Simulation summary

Crystal; Space group; Case; Method; Remark; Highest Γ-point phonon frequency [cm⁻¹]
Nb-Mo-Cu-Al compound Nb3Mo3CuAl; Pmm2, orthorhombic; -; PET-OMat-S (machine-learned potential); without LO-TO splitting; 330
Ba3 N1 P1; Pm-3m, cubic; fixed Sr3NP cell; PBEsol; without LO-TO splitting; 194
Al4 As4 In3 P3; R3m, rhombohedral; -; PET-OMat-S (machine-learned potential); without LO-TO splitting; 430
Ag2 Ca1 Ge1 O4; I-42m, tetragonal; -; LDA; without LO-TO splitting; 704
ordered In0.5Ga0.5N; P3m1, trigonal; biaxially strained by +1% in the (0001) plane; PET-OMat-S (machine-learned potential); without LO-TO splitting; 610
Ba2LaAg3O7; Pmmm; -; PET-OMat-S (machine-learned potential); without LO-TO splitting; 616
ordered HgSe0.5Te0.5; P-4m2, tetragonal; under uniaxial strain of -4.5% in the [001] direction, other dimensions fixed; PBE; without LO-TO splitting; 152
ordered Sn0.25Ge0.75Se; C2/m, monoclinic; -; PET-MAD-S 1.6 (machine-learned potential); without LO-TO splitting; 173